Zr substituting for Hf at the (100) twin boundary in monoclinic HfO2, substituting for Hf 1.1 Å from the boundary plane, charge 0, one solute atom per 1.10 nm² by DFT (r2SCAN) (remark: not checked against measurements) -> solute binding energy relative to a substitutional site in bulk HfO2, negative if bound 0.00 eV